First-principles data

Q: What does N12 give for In1 Si3 Sr4 (space group Pmm2, No. 25)?
A: The cell volume per atom is 28 Å³ per atom.

Q: What does SevenNet-l3i5 (machine-learned potential) give for Co2Cu2In2BiSb (space group P1)?
A: The cell volume per atom is 18 Å³ per atom.

Q: What does DFT-PBEsol give for Ta3Ir2PdGaAlIn (space group Pm) (+0.75% uniaxial strain along [001])?
A: The cell volume per atom is 16 Å³ per atom.

Q: What does DFT-HSE06 give for O6 P2 Ra1 (space group P-31m, No. 162)?
A: The cell volume per atom is 12 Å³ per atom.

Task: estimate the DFT-r2SCAN result for Hf1 O6 Sn1 Sr2 (space group P4/mmm, No. 123).
Answer: cell volume per atom 14 Å³ per atom

Q: What does DFT-PBEsol give for Ag3 Hf1 Na1 Te4 (space group P-43m, No. 215)?
A: The cell volume per atom is 31 Å³ per atom.

Task: estimate the PET-OMat-S (machine-learned potential) result for Bi1 Cl6 Cs1 (space group R-3m, No. 166).
Answer: cell volume per atom 37 Å³ per atom

Q: What does DFT-PBEsol give for LuTaSe4 (space group P2/c)?
A: The cell volume per atom is 24 Å³ per atom.

Task: estimate the optB88-vdW result for Al5 Fe1 (space group P-62m, No. 189).
Answer: cell volume per atom 14 Å³ per atom

Q: What does DFT-HSE06 give for Mg4 Nb2 S9 (space group P6_3/m, No. 176)?
A: The cell volume per atom is 20 Å³ per atom.

Q: What does DFT-HSE06 give for Tl2ZnF4 (space group I4/mmm) (-1% biaxial strain in the (001) plane)?
A: The cell volume per atom is 17 Å³ per atom.

Task: estimate the DFT-PBEsol result for Ba1 Ca5 O6 (space group C2/m, No. 12).
Answer: cell volume per atom 15 Å³ per atom

Q: What does rev-vdW-DF2 give for Sc4 Se3 Te3 (space group R-3m, No. 166) (biaxial ε_∥ = -0.75%, (0001) plane)?
A: The cell volume per atom is 26 Å³ per atom.

Q: What does DFT-PBEsol give for Hf1 Mn4 W1 (space group F-43m, No. 216)?
A: The cell volume per atom is 13 Å³ per atom.

Q: What does DFT-PBEsol give for Cu2 Ge1 Mn1 S4 (space group I-42m, No. 121) (biaxial ε_∥ = -1%, (001) plane)?
A: The cell volume per atom is 18 Å³ per atom.

Q: What does DFT-r2SCAN give for Ge1 La1 N1 Ni1 (space group P4/nmm, No. 129)?
A: The cell volume per atom is 16 Å³ per atom.

Q: What does DFT-r2SCAN give for Br6 K2 Sn1 (space group I4/m, No. 87)?
A: The cell volume per atom is 33 Å³ per atom.

Task: estimate the DFT-r2SCAN result for Al1 Cr4 (space group I4/m, No. 87).
Answer: cell volume per atom 12 Å³ per atom

Task: estimate the DFT-HSE06 result for infinite-layer LaNiO2.
Answer: cell volume per atom 13 Å³ per atom

Task: estimate the DFT-HSE06 result for Cd1 N2 W1 (space group P6_3/mmc, No. 194).
Answer: cell volume per atom 11 Å³ per atom

Task: estimate the rMS-RPBEl result for As1 Y2 (space group P4/nmm, No. 129).
Answer: cell volume per atom 25 Å³ per atom

Q: What does PET-OMat-S (machine-learned potential) give for Mg1 Se5 Zn4 (space group I4/mmm, No. 139)?
A: The cell volume per atom is 20 Å³ per atom.

Task: estimate the DFT (LDA) result for B4 In1 N5 (space group Imm2, No. 44).
Answer: cell volume per atom 7 Å³ per atom

Task: estimate the DFT-r2SCAN result for Be1 Cd3 S2 Te2 (space group R3m, No. 160).
Answer: cell volume per atom 27 Å³ per atom